DFT results

tetragonal Cu$_3$AuNi$_2$ in P4/mmm by DFT-LDA (remark: doubtful: the average over energy may be far from the value at the Fermi level itself, and can even change the other way) -> density of states within about 0.2 eV of the Fermi level 0.685 states/eV per atom
tetragonal GaTi$_4$Ge in P4/mmm by DFT (PBEsol) -> density of states within about 0.2 eV of the Fermi level 0.675 states/eV per atom, Drude plasma energy (mean over directions) 2.676 eV, Drude plasma energy (in the basal plane) 2.957 eV, Drude plasma energy (along c) 2.000 eV, resistivity times mean free path, ρλ (mean over directions) 23.25 10⁻¹⁶ Ω m², resistivity times mean free path, ρλ (in the basal plane) 18.97 10⁻¹⁶ Ω m²
β-tin in I4$_1$/amd, -3.6% uniaxial strain along [100], other dimensions held by HSE12s -> density of states within about 0.2 eV of the Fermi level 0.389 states/eV per atom, mean Fermi velocity 14.76 10⁵ m/s, uniaxial stress, positive in tension -3.211 GPa
orthorhombic Cu$_2$NiAg in Pmm2 by HSE06 hybrid DFT -> density of states within about 0.2 eV of the Fermi level 0.277 states/eV per atom, mean Fermi velocity 8.164 10⁵ m/s
Mo4AlPt3 in Amm2 by r2SCAN meta-GGA -> density of states within about 0.2 eV of the Fermi level 0.564 states/eV per atom
alpha-molybdenum monoboride by r2SCAN meta-GGA -> density of states within about 0.2 eV of the Fermi level 0.320 states/eV per atom
rhombohedral CuGePS in R3m by DFT (PBEsol) -> density of states within about 0.2 eV of the Fermi level 0.084 states/eV per atom, shear modulus (Hill average) 40.97 GPa, Young's modulus (Hill average) 106.5 GPa, elastic constant C11 142.7 GPa, elastic constant C12 66.88 GPa, elastic constant C13 49.78 GPa
tetragonal AlGa$_3$Ca in I4mm, at 4 GPa by r²SCAN-L -> density of states within about 0.2 eV of the Fermi level 0.177 states/eV per atom
3R-tantalum disulfide, +2% biaxial strain in the (0001) plane, other dimensions held by r²SCAN+rVV10 -> density of states within about 0.2 eV of the Fermi level 0.805 states/eV per atom, mean Fermi velocity 2.481 10⁵ m/s, energy relative to the unstrained cell 12.92 meV/atom, mean in-plane stress, positive in tension 5.230 GPa
tetragonal GaNi$_6$Hf in P4/mmm by HSE06 hybrid DFT -> density of states within about 0.2 eV of the Fermi level 0.495 states/eV per atom
cubic Sn$_2$Pd in Fm$\bar{3}$m by DFT-LDA -> density of states within about 0.2 eV of the Fermi level 0.379 states/eV per atom, mean Fermi velocity 9.677 10⁵ m/s, shear modulus (Hill average) 23.23 GPa, Young's modulus (Hill average) 64.72 GPa, elastic constant C11 135.9 GPa, elastic constant C12 83.20 GPa
hexagonal ZnMg$_5$ in P$\bar{6}$m2 by LAK -> density of states within about 0.2 eV of the Fermi level 0.330 states/eV per atom
rhombohedral PtTi$_4$ in R$\bar{3}$m, on the lattice of V4Pt by DFT-LDA -> density of states within about 0.2 eV of the Fermi level 1.179 states/eV per atom
orthorhombic TaTi$_3$N$_2$ in Imm2 by mBEEF (remark: doubtful: the average over energy may be far from the value at the Fermi level itself, and can even change the other way) -> density of states within about 0.2 eV of the Fermi level 0.512 states/eV per atom
tetragonal RhPdY$_2$ in P4/mmm by revTPSS -> density of states within about 0.2 eV of the Fermi level 0.625 states/eV per atom, mean Fermi velocity 5.140 10⁵ m/s
orthorhombic AuAg$_3$La$_2$Si$_4$ in C222, at 3 GPa by BEEF-vdW -> density of states within about 0.2 eV of the Fermi level 0.260 states/eV per atom
cubic GaCuRhIr in F$\bar{4}$3m by r2SCAN meta-GGA -> density of states within about 0.2 eV of the Fermi level 0.889 states/eV per atom, mean Fermi velocity 3.971 10⁵ m/s
tetragonal NbSr$_2$O$_4$ in I4/mmm by AM05 -> density of states within about 0.2 eV of the Fermi level 0.416 states/eV per atom
NiGaO3 in P63/mmc by r2SCAN meta-GGA -> density of states within about 0.2 eV of the Fermi level 0.248 states/eV per atom, spin polarisation near the Fermi level 100 %, largest spin moment on one atom 1.033 μB
Zr3ZnPtNiAl3 in P-6 by SCAN+rVV10 (remark: doubtful: the average over energy may be far from the value at the Fermi level itself, and can even change the other way) -> density of states within about 0.2 eV of the Fermi level 0.406 states/eV per atom
hexagonal Rh$_3$Ru$_3$MoTa in P$\bar{6}$m2 by BLYP -> density of states within about 0.2 eV of the Fermi level 0.838 states/eV per atom
hexagonal Ti$_4$GeC$_2$S in P$\bar{6}$m2, on the lattice of Hf4GeC2S by HSE06 hybrid DFT -> density of states within about 0.2 eV of the Fermi level 0.404 states/eV per atom
cubic InRh$_2$Mg in Fm$\bar{3}$m by HSE06 hybrid DFT -> density of states within about 0.2 eV of the Fermi level 0.249 states/eV per atom, mean Fermi velocity 9.641 10⁵ m/s
rhombohedral GaAgPdBa in R3m by DFT-LDA -> density of states within about 0.2 eV of the Fermi level 0.574 states/eV per atom, mean Fermi velocity 5.346 10⁵ m/s